Calculated properties

| Compound | Symmetry | System | Method | Formation energy [eV per atom] |
|---|---|---|---|---|
| Br5Nb3Se | P-1, triclinic | ISPIN = 1 | r²SCAN+D4 | -1.0 |
| Li3Mo6N8 | R-3m | - | DFT-PBEsol | -0.7 |
| tetragonal Ag2HgI4 | - | - | HSEsol | -0.4 |
| BaHgSe2 | C2/m, monoclinic | - | r²SCAN+rVV10 | -1.2 |